Calculated properties

mTASK predicts that LaHfSbO6 (P312) has a calculated bandgap energy of 5.35 eV.
evGW0@r2SCAN predicts that K4IClBr2 (I-4) (+0.75% biaxial strain in the (001) plane) has a calculated bandgap energy of 7.15 eV.
hybrid DFT (HSE06) gives yttrium palladium phosphide (YPdP) (P6$_{3}$/mmc) (+3% (0001) biaxial strain, out-of-plane dimension fixed) a calculated bandgap energy of 0.00 eV.
mBEEF gives magnesium germanide (MgGe$_{2}$) (R-3m) a calculated bandgap energy of 0.00 eV.
TM predicts that silver lead aluminum telluride (AgPbAlTe$_{3}$) (Cm) has a calculated bandgap energy of 0.92 eV.
DD-PBE0 gives AlBN2 (Pmn21) (-1.5% biaxial strain in the (001) plane) a calculated bandgap energy of 6.11 eV.
TPSSh gives InGaAs2O8 (P-1) a calculated bandgap energy of 2.03 eV.
hybrid DFT (HSE06) predicts that HfTaNb2C4 (Cmmm) has a calculated bandgap energy of 0.00 eV.